First-principles data

BaPbSr2Hf2S8 (Amm2) by HISS => calculated VBM–CBM gap 2.0 eV
MnGaSn, (001) thin film, with a thickness of about 12 Å by DFT-HSE06 => calculated VBM–CBM gap 0.0 eV